crystal	space group	case	functional	remark	result
BaSrZnSi (barium strontium zinc silicide)	R3m	on the lattice of BaSrZnAl	r2SCAN+D3(BJ)	-	density of states within about 0.2 eV of the Fermi level 0.421 states/eV per atom; mean Fermi velocity 2.377 10⁵ m/s
Nb-Pd compound Nb2Pd	I4/mcm	-	optPBE-vdW	-	density of states within about 0.2 eV of the Fermi level 1.134 states/eV per atom
Si5Se7	C2/m	-	r2SCAN meta-GGA	doubtful: it relaxed to a cell whose proportions differ from the given one's by over 8%	volume 23 Å³ per atom
Mo-Ru compound MoRu	Pm-3m	-	DFT (PBEsol)	-	volume 15 Å³ per atom